mercury dichloride (HgCl2) (#62)
functional: r²SCAN+D3(BJ)
E_f: -0.80 eV/atom
measured: formation enthalpy -224.3 kJ/mol (orthorhombic)

Al3Ga3S6TeSe2 (#8), (001) in-plane biaxial strain of +2%
functional: r²SCAN
cell volume per atom: 24.2 Å³ per atom

tantalum monocarbide (TaC) (#189), keeping the TaN lattice
functional: rev-vdW-DF2
mean density of states in a window of roughly ±0.2 eV centred on E_F: 0.664 states/eV per atom

FeNiTe (#164)
functional: LDA (VWN)
magnetic moment per atom: 0.85 Bohr magnetons per atom

TaW2Mo5 (#123)
functional: PET-OMat-S (machine-learned potential)
transverse wave speed c_T in a polycrystalline solid: 2.954 km s⁻¹
elastic Debye temperature θ_D: 388.9 K

Pb2In2S3Po2 (#164), (0001) in-plane biaxial strain of +2.4%
functional: HSE
theoretical band gap: 0.42 eV

LuGaB2O6 (#148)
functional: AM05
harmonic mean of the directional hole effective masses: 1.769 m_e

C12H8Br2CuN4 (P-1)
functional: HSE06+D3(BJ)
magnetic moment per atom: 0.04 Bohr magnetons per atom